First-principles data

r2SCAN run on YTiGe (space group I4/mmm), (103) surface, ending in half a plane of Ti over Ge finished: surface energy σ = 1.71 J/m2
r2SCAN run on Pt2SrS4 (space group #11), (010) surface, terminated by a half-occupied layer of PtS2, with SrPtS2 beneath finished: isotropic surface stress f (tensile positive) = 0.5 N/m